transition-state theory on optB88-vdW//r2SCAN+rVV10 predicts that the reaction TaCl5 → TaCl4* + Cl* at a full inhibitor layer of (dimethylamino)trimethylsilane (bound by SiMe3(NMe2) → SiC5H14N* + ½ H2; 2.0 per nm²), less one molecule per cell, on bare W(110) (1.48 nm² cell, gas at 10 Pa) (remark: not checked against measurements; with estimated vibrations) has a Arrhenius activation energy of the reaction from the adsorbed state (400 °C) of 0.87 eV, a log10 of the rate constant of the reaction from the adsorbed state in s⁻¹ (400 °C) of 6.7, a log10 of the reverse rate constant in s⁻¹ (400 °C) of 4.5 and a log10 of the forward rate per site in s⁻¹, ignoring the reverse reaction (400 °C) of 4.0.

transition-state theory on optB88-vdW//r2SCAN+rVV10 gives the reaction SiMe2(NMe2)2 → C6H17N2Si* + H* (by C-H scission; SiMe2(NMe2)2 = bis(dimethylamino)dimethylsilane) on pristine Ru(0001) (1.01 nm² surface unit cell, gas-phase pressure of 10 Pa) (remark: r2SCAN+rVV10 missed its lab check on sticking probabilities) a Arrhenius activation energy of the reaction from the adsorbed state (250 °C) of 0.27 eV, a log10 of the rate constant of the reaction from the adsorbed state in s⁻¹ (250 °C) of 9.6, a log10 of the reverse rate constant in s⁻¹ (250 °C) of 4.8 and a log10 of the reaction probability per collision (250 °C) of 0.0.

transition-state theory on HSE06-D3(BJ)//r2SCAN+rVV10 gives the reaction N-H* + Hf(NMe2)4 → N-Hf(NMe2)3* + HNMe2 (Hf(NMe2)4 = tetrakis(dimethylamido)hafnium) at a full inhibitor layer of trichloro(propyl)silane (bound by Si(nPr)Cl3 + H* → SiC3H7Cl2* + HCl; 2.6 per nm²), less one molecule per cell, on amorphous Si$_3$N$_4$ with 4.3×10¹⁴ cm⁻² NH$_2$ and 4.3×10¹⁴ cm⁻² NH (1.16 nm² surface unit cell, gas-phase pressure of 10 Pa) (remark: not checked against measurements; its edge-sharing tetrahedra may be unusually reactive; one patch of a glass that a learned potential made; the slab has a lower form; with estimated vibrations) a Arrhenius activation energy of the reaction from the adsorbed state (250 °C) of 1.16 eV, a log10 of the rate constant of the reaction from the adsorbed state in s⁻¹ (250 °C) of -2.7, a log10 of the reverse rate constant in s⁻¹ (250 °C) of 9.5 and a log10 of the reaction probability per collision (250 °C) of -16.3.

transition-state theory on HSE06-D3(BJ)//r2SCAN+rVV10 gives the reaction O-H* + Hf(NMe2)4 → O-Hf(NMe2)3* + HNMe2 (Hf(NMe2)4 = tetrakis(dimethylamido)hafnium) at a full inhibitor layer of dichlorodimethylsilane (bound by SiMe2Cl2 + H* → SiC2H6Cl* + HCl; 2.8 per nm²), less one molecule per cell, on amorphous SiO$_2$ with 4.1 OH/nm² (1.45 nm² surface unit cell, gas-phase pressure of 10 Pa) (remark: not checked against measurements; from a constrained structure, not a true saddle; one patch of a glass that a learned potential made; the slab has a lower form; with estimated vibrations) a Arrhenius activation energy of the reaction from the adsorbed state (250 °C) of 0.23 eV, a log10 of the rate constant of the reaction from the adsorbed state in s⁻¹ (250 °C) of 7.7, a log10 of the reverse rate constant in s⁻¹ (250 °C) of 2.4 and a log10 of the reaction probability per collision (250 °C) of -3.8.

transition-state theory on ωB97M-V//r2SCAN+rVV10 predicts that the reaction Hf(NMe2)4 → HfC8H24N4(H)* (in which the surface's O-H bond parts, with what it took from the surface in brackets; Hf(NMe2)4 = tetrakis(dimethylamido)hafnium) at a full inhibitor layer of trichloro(propyl)silane (bound by Si(nPr)Cl3 + H* → SiC3H7Cl2* + HCl; 2.5 per nm²) on amorphous HfO2 with 6.7 OH per nm² (1.19 nm² cell, gas at 10 Pa) (remark: not checked against measurements; one patch of a glass that a learned potential made; with estimated vibrations) has a Arrhenius activation energy of the reaction from the adsorbed state (250 °C) of 0.56 eV, a log10 of the rate constant of the reaction from the adsorbed state in s⁻¹ (250 °C) of 4.2 and a log10 of the forward rate per site in s⁻¹, ignoring the reverse reaction (250 °C) of -2.2.

transition-state theory on optB88-vdW//r2SCAN+rVV10 predicts that the reaction Mo(CO)6 → Mo(CO)5* + CO* at a full inhibitor layer of CF3COOH (bound by CF3COOH → C2OF3* + O* + ½ H2; 3.9 per nm²) on pristine Mo(110) (1.54 nm² surface unit cell, gas-phase pressure of 10 Pa) (remark: not checked against measurements; from a constrained structure, not a true saddle; with estimated vibrations) has a Arrhenius activation energy of the reaction from the adsorbed state (250 °C) of 1.14 eV, a log10 of the rate constant of the reaction from the adsorbed state in s⁻¹ (250 °C) of -2.1, a log10 of the reverse rate constant in s⁻¹ (250 °C) of 6.1 and a log10 of the forward rate per site in s⁻¹, ignoring the reverse reaction (250 °C) of -8.2.

transition-state theory on HSE06-D3(BJ)//r2SCAN+rVV10 predicts that the reaction MoCl5 → MoCl4* + Cl* at a full inhibitor layer of (dimethylamino)trimethylsilane (bound by SiMe3(NMe2) → SiC4H12N* + CH3*; 0.9 per nm²) on bare noncrystalline Al$_2$O$_3$ (1.11 nm² surface unit cell, gas-phase pressure of 10 Pa) (remark: not checked against measurements; an unconfirmed saddle; one patch of a glass that a learned potential made; with estimated vibrations) has a Arrhenius activation energy of the reaction from the adsorbed state (400 °C) of 0.54 eV, a log10 of the rate constant of the reaction from the adsorbed state in s⁻¹ (400 °C) of 9.1, a log10 of the reverse rate constant in s⁻¹ (400 °C) of 6.8 and a log10 of the forward rate per site in s⁻¹, ignoring the reverse reaction (400 °C) of 4.1.

transition-state theory on optB88-vdW//r2SCAN+rVV10 gives the reaction Ru(EtCp)2 → C14H17Ru* + H* (by C-H scission, on the surface's metal atoms; Ru(EtCp)2 = bis(ethylcyclopentadienyl)ruthenium) at a full inhibitor layer of hexamethyldisilazane (bound by SiMe3(NHSiMe3) → Si2C6H18N* + ½ H2; 1.7 per nm²), less one molecule per cell, on bare TiN(100) slab (1.78 nm² surface unit cell, gas-phase pressure of 10 Pa) (remark: not checked against measurements; from a constrained structure, not a true saddle; with estimated vibrations) a Arrhenius activation energy of the reaction from the adsorbed state (250 °C) of 0.95 eV, a log10 of the rate constant of the reaction from the adsorbed state in s⁻¹ (250 °C) of 4.3 and a log10 of the reaction probability per collision (250 °C) of -0.8.